We ran PBEsol on a neutral V(F) center in rhombohedral BBe2CsF2O3 (space group R32) (36-atom supercell) and found that its net spin magnetic moment per cell is 1 μ_B and its maximum local spin moment is 0.143 μ_B. When a neutral Al vacancy in ScAlN2 (space group R-3m) (28-atom cell) is calculated with mBJ, the net spin magnetic moment per cell is 2.966 μ_B and the maximum local spin moment is 0.366 μ_B. We ran vdW-DF2 on an Ag(Zn) center (site 2 of 3) in 6H-zinc(II) sulfide (space group P63mc) (1 in every 18 substituted) (remark: doubtful) and found that its net spin magnetic moment per cell is 0.054 μ_B and its maximum local spin moment is 0.012 μ_B. We ran r2SCAN on a neutral V(P) center (next to 1 Al and 3 Ga) in orthorhombic ordered Ga0.75Al0.25P (space group Amm2) (32-atom supercell) (remark: doubtful: the moment doesn't fit the electron count, so bands are partly filled on this k-mesh) and found that its net spin magnetic moment per cell is 0.703 μ_B and its maximum local spin moment is 0.063 μ_B.